First-principles data

When CCCCC adspecies on the Al termination of Al3Ta(110) is calculated with rev-vdW-DF2, the smallest bond length between C of the adsorbate and Al of the surface is 1.94 Å, the smallest bond length between C of the adsorbate and Ta of the surface is 2.11 Å and the length of the longest C-C bond within the adsorbed species is 1.42 Å. When CH3CNCH3/Al3Sc(111) with mixed Al/Sc termination is calculated with rev-vdW-DF2, the smallest bond length between C of the adsorbate and Al of the surface is 2.01 Å, the smallest bond length between C of the adsorbate and Sc of the surface is 2.45 Å, the smallest bond length between N of the adsorbate and Al of the surface is 1.98 Å, the smallest bond length between N of the adsorbate and Sc of the surface is 2.37 Å, the C-C bond length of the adsorbed species is 1.51 Å and the longest carbon-nitrogen bond length in the adsorbate is 1.47 Å. When CH3CCC(CH3)O adspecies on the Al termination of RuAl(100) is calculated with rev-vdW-DF2, the smallest bond length between C of the adsorbate and Al of the surface is 2.03 Å, the smallest bond length between O of the adsorbate and Al of the surface is 1.82 Å, the length of the longest C-C bond within the adsorbed species is 1.51 Å and the C–O bond distance in the adsorbate is 1.36 Å. We ran rev-vdW-DF2 on CH2CHCHC adsorbed on the Al-terminated θ-CuAl2(001) surface and found that its smallest bond length between C of the adsorbate and Al of the surface is 1.97 Å, its length of the longest C-C bond within the adsorbed species is 1.46 Å and its longest carbon-hydrogen bond length in the adsorbate is 1.11 Å. When CHCHCHCHCH adsorbed on Al/Rh-terminated RhAl(110) is calculated with rev-vdW-DF2, the smallest bond length between C of the adsorbate and Al of the surface is 1.99 Å, the smallest bond length between C of the adsorbate and Rh of the surface is 2.17 Å and the length of the longest C-C bond within the adsorbed species is 1.46 Å. When CH3C(CH)CH3 adspecies on the Al termination of Al3Ti(110) is calculated with rev-vdW-DF2, the smallest bond length between C of the adsorbate and Al of the surface is 1.99 Å, the smallest bond length between C of the adsorbate and Ti of the surface is 2.52 Å, the smallest bond length between H of the adsorbate and Ti of the surface is 2.08 Å and the length of the longest C-C bond within the adsorbed species is 1.50 Å. When AlMe3 adsorbed on AlN(0001), with three F for every four top Al atoms (coverage 1.00 per nm², intact) is calculated with r2SCAN+rVV10 (remark: the slab has an unscreened polarization field; a bond of the surface opens), the shortest C_ads–Al_surf bond distance is 2.08 Å, the shortest Al_ads–F_surf bond distance is 1.79 Å, the largest change in Al-C bond length on adsorption is 0.080 Å and the largest change in C-H bond length on adsorption is 0.011 Å. We ran r2SCAN+rVV10 on CH2 precursor or reactant on a fluorinated α-Al2O3(0001) surface with 15.3 bridging fluorine atoms per nm² (coverage 0.73 per nm², intact) (remark: at best metastable, as a reacted form is lower in r2SCAN+rVV10; a bond of the surface opens) and found that its shortest C_ads–Al_surf bond distance is 1.97 Å, its shortest C_ads–F_surf bond distance is 1.49 Å and its largest change in C-H bond length on adsorption is 0.011 Å. We ran vdW-DF2 on clean NiAl(110) with adsorbed C2H2 (coverage 1.08 per nm², intact) and found that its shortest C_ads–Al_surf bond distance is 2.02 Å. We ran rev-vdW-DF2 on CN on Al-terminated γ-TiAl(110) and found that its smallest bond length between C of the adsorbate and Al of the surface is 1.89 Å, its smallest bond length between C of the adsorbate and Ti of the surface is 2.29 Å, its smallest bond length between N of the adsorbate and Al of the surface is 1.84 Å, its smallest bond length between N of the adsorbate and Ti of the surface is 2.27 Å and its C–N bond distance in the adsorbate is 1.26 Å.